First-principles data

Within r2SCAN meta-GGA, a (001)-oriented GaAlS3 surface (space group No. 12) (20.3-Å-thick slab) is found to have a theoretical minimum vertical band gap of 2.015 eV.

The (11-20) surface of InAlSb2 (space group R3m) (9.1 Å film) was studied in PBE0@PBE, where its theoretical minimum vertical band gap equals 2.130 eV.